| formula | symmetry | system | theory | result |
|---|---|---|---|---|
| ordered Cd0.4Zn0.6S | C2 | (100) surface, 8.8 Å film | HSE06 | EA 4.0 eV |
| Nb3VAu2 | Amm2 | - | PBEsol | compression modulus 194 GPa |
| ScAlGe | C2/m | (100) surface, 8.2 Å film | HSE12+SOC | density of states within about 0.2 eV of the Fermi energy 0.289 states/eV per atom |
| Ba3Cd4Au4 | Immm | - | r2SCAN | formation energy from the elements -0.6 eV/atom |
| SnGeSi4 | P3m1 | - | r2SCAN | cell parameter a 4.003 Å; cell parameter along the c axis 19.69 Å |
| Sc4CSe3 | Cmmm | Y replacing Sc (12-fold site), 1 in 16 | r2SCAN+D3(BJ)-ATM | density of states within about 0.4 eV of the Fermi energy 0.341 states/eV per atom |
| Cu2HgSiSSe3 | Cm | - | r2SCAN+D3(BJ)+SOC | m_h* (harmonic average over directions) 0.267 mₑ |
| ordered Hf2Al0.75Ga0.25N | R-3m | - | PET-OMat-S (machine-learned potential) | formation energy from the elements -1.1 eV/atom |